First-principles data

Formula	Method	d_min(C–Ir), adsorbate C to surface Ir [Å]	Longest C–C bond in the adsorbed species [Å]	d_C–H of the adsorbed species [Å]
CH₃C(C)C adsorbed on the Ir(111) surface	rev-vdW-DF2	1.99	1.49	1.10